DFT results

HgTe in P4/mcc by DFT-r2SCAN -> formation energy per atom -0.1 eV/atom; vs experiment: HgTe (F-43m): formation enthalpy = -7.6 kcal/mol, or -0.165 eV/atom (298 K)
Ca$_{2}$O$_{4}$Ti in I4/mmm by DFT-r2SCAN -> density ρ 3.69 g/cm^3, energy relative to competing phases 44 meV/atom, cohesive energy of the solid 6.22 eV/atom
KRh$_{2}$SbTe$_{3}$ in Pm by DFT-HSE06 -> computed band gap E$_{g}$ 0.0 eV
Mg$_{4}$ZnZr$_{5}$ in P4/mmm by DFT-r2SCAN -> V/N 22 Å^3/atom
As$_{4}$Ba$_{2}$Fe$_{3}$Ni in Ibam by DFT-r2SCAN -> V/N 21 Å^3/atom
Cl$_{6}$Co$_{2}$Cr in C2/m by r2SCAN+U+rVV10 -> formation energy per atom -1.1 eV/atom
PtTlY$_{2}$ in P4/mmm by DFT-r2SCAN -> magnetic moment per atom 0.0 μB per atom
Br$_{6}$MnRu in P312 by r2SCAN+U+rVV10 -> formation energy per atom -0.7 eV/atom
BaBr$_{3}$Cs in Cmcm by r2SCAN with spin-orbit coupling -> VBM spin splitting (r2SCAN) 0.000 meV, r2SCAN Rashba coefficient α$_{R}$ at the valence band maximum 0.00 eV Å, r2SCAN spin splitting at the conduction band minimum 0.000 meV, α$_{R}$ (CBM, r2SCAN) 0.00 eV Å, valley splitting at the valence band maximum (r2SCAN) 0.000 meV
CsNa2BP2 in I4/mmm by DFT-HSE06 -> computed band gap E$_{g}$ 2.7 eV
KO$_{4}$Re in I4$_{1}$/amd by r2SCAN+rVV10 -> density ρ 4.29 g/cm^3, energy relative to competing phases 46 meV/atom, cohesive energy of the solid 5.40 eV/atom; vs experiment: KO4Re (tetragonal, I41/a): density = 4.68 g/cm³
Chevrel-phase Mo$_{3}$Te$_{4}$ by DFT-r2SCAN -> shear modulus G 15 GPa, Young's modulus E 39 GPa
As$_{2}$S$_{4}$Si in P$\bar{4}$2$_{1}$m by r2SCAN+rVV10 -> density ρ 2.85 g/cm^3, energy relative to competing phases 64 meV/atom, cohesive energy of the solid 3.67 eV/atom
Mn$_{3}$O$_{5}$ in P$\bar{1}$ by DFT-HSE06 -> bandgap calculated with the HSE06 hybrid functional 2.73 eV
LiN$_{2}$Ta in I4$_{1}$/amd by DFT-r2SCAN -> shear modulus G 133.7 GPa, Young's modulus E 331 GPa
CaI$_{3}$Li in R3c by DFT-HSE06 -> computed band gap E$_{g}$ 5.0 eV